DFT results

Within mBEEF, Ca2 Si1 Te4 (space group Cmmm) is found to have a near-Fermi-level density of states (DOS, window half-width ≈ 0.4 eV) of 0.126 states/eV per atom.
A Ru-on-Ir substitution in Ir2 Ta1 Zr1 (space group P4/mmm) (1 in every 16 substituted) was studied in r2SCAN+rVV10, where its substitution energy equals 0.49 eV.